DFT results

* RbBS3 [P21/c, #14]: DFT (r2SCAN) rms displacement along one axis at 0 K (Rb) 0.060 Å, rms displacement along one axis at 0 K (B) 0.061 Å, rms displacement along one axis at 0 K (S) 0.058 Å
* CdAu2F8 [P4/mcc, #124]: DFT (r2SCAN) rms displacement along one axis at 0 K (Cd) 0.039 Å, rms displacement along one axis at 0 K (Au) 0.034 Å, rms displacement along one axis at 0 K (F) 0.067 Å